When Hg2GeSe4 in I-4 is calculated with r²SCAN+rVV10, the one-dimensional rms displacement of Hg atoms at 298 K is 0.157 Å, the one-dimensional rms displacement of Ge atoms at 298 K is 0.106 Å and the one-dimensional rms displacement of Se atoms at 298 K is 0.118 Å.